Simulation summary

Crystal & System & Theory & Remark & Result \\
\hline
Ir(100) with adsorbed OC(O)CCO & - & rev-vdW-DF2 & this method missed its lab check & ΔE$_{form}$ with H$_2$O, CH$_4$ and H$_2$ gases as the energy reference 4.52 eV \\
CH$_2$OH adsorbed on Rh(211) precovered with 1.7 hfac per nm² & 1.78 nm² cell, hfac: hexafluoroacetylacetonate & optB88-vdW//rev-vdW-DF2 & the same calculation in rev-vdW-DF2 missed its lab check on clean surfaces; the layer has a lower arrangement that the search missed; the search may have missed a lower arrangement of the layer & ΔE$_{form}$ with CH$_4$, H$_2$O and H$_2$ gases as the energy reference 0.35 eV \\
CCCCC on Al/Cu-terminated η2-CuAl(001) (axis setting b < c < a) & - & rev-vdW-DF2 & this method missed its lab check & formation energy (reference species: CH$_4$(g), H$_2$(g)) 9.35 eV \\
HCO adsorbed on Ru(0001) precovered with 1.9 (MeCp) per nm² & 1.59 nm² cell & r²SCAN+rVV10//rev-vdW-DF2 & the same calculation in rev-vdW-DF2 missed its lab check on clean surfaces; an adsorbed state may be short-lived & ΔE$_{form}$ with CH$_4$, H$_2$O and H$_2$ gases as the energy reference 1.16 eV \\